Computed values

AlC6As in P6_3mc was studied in r2SCAN, where its ε∞ equals 3.87, its lowest optical phonon frequency ω_opt(Γ) equals 80 1/cm, its frequency of the highest optical mode at the Γ point (LO–TO splitting included) equals 2088 1/cm and its mean wavenumber of the polar vibrational modes equals 192 1/cm. the (10-12) V2HfSr3O9 surface in P-3m1 was studied in r2SCAN, where its surface formation energy equals 1.27 J/m^2. Within r2SCAN, ScRhB2O6 in R-3 is found to have a mass density of 4.62 g/cm3, a decomposition energy (negative if stable) of 13 meV/atom and an energy of cohesion of 6.39 eV atom⁻¹. Within r2SCAN+rVV10, PbBi8Sb4As3 in R3m is found to have a compression modulus of 38 GPa. Within r2SCAN+rVV10, BeZnS2 in I-42d (temperature: 300) is found to have a κL along the highest-κ direction at 300 K (r2SCAN, BTE) of 22.55 W m-1 K-1, a lattice contribution to the thermal conductivity at 300 K (directional average, single isotope per element, r2SCAN + BTE) of 23.60 W m-1 K-1, a Γ_4ph/Γ_total of heat-carrying phonons at 300 K (r2SCAN, BTE) of 7.2 %, a thermal-conductivity-weighted median phonon mean free path at 300 K from r2SCAN BTE calculations of 260.2 nm, a lattice thermal conductivity along the a axis at 300 K from the Boltzmann transport equation with r2SCAN of 22.55 W m-1 K-1 and a κL along b at 300 K (r2SCAN, phonon BTE) of 22.55 W m-1 K-1. Within r2SCAN, with independent particles, Pt2SrO4 in P4_2/mmc (gap: HSE06, wavelength: 365, period: 100, width: 30, height: 150) is found to have a real part of the film's complex refractive index at 365 nm of 2.18 and a k (film, λ = 365 nm) of 0.93. Within r2SCAN, Zn4MgSe5 in P3m1 is found to have a mass density of 4.82 g/cm3, a decomposition energy (negative if stable) of 14 meV/atom and an energy of cohesion of 2.99 eV atom⁻¹. Be2GeO4 in R-3 was studied in r2SCAN, where its magnetic moment equals 0.00 μB/atom.